KBiO$_3$ (potassium bismuthate) (P6$_3$22, hexagonal) by HSE06 => computed E$_g$ 2.78 eV; vs measured: KBiO3 (phase not stated): band gap 2.04 eV
Pd$_6$Cu$_2$AsS (P2, monoclinic) by HSE06 => computed E$_g$ 0.00 eV
AlB2-type ThNi$_2$ by r²SCAN => computed E$_g$ 0.00 eV
AgIn23Sb8S48 (Pm) by HSEsol => computed E$_g$ 1.89 eV
Sc$_2$Ga$_4$O$_9$ (P$\bar{3}$c1, trigonal) by r²SCAN => computed E$_g$ 4.46 eV
La$_5$Ni$_6$MoN$_{18}$ (Cm, monoclinic) by HSE06 => computed E$_g$ 0.00 eV
LiHTeO$_4$ (Pc, monoclinic) by HSE06 => computed E$_g$ 4.43 eV
CsRbSmYS$_4$ (Pmma, orthorhombic) by HSE06 (remark: 4f levels left out) => computed E$_g$ 3.17 eV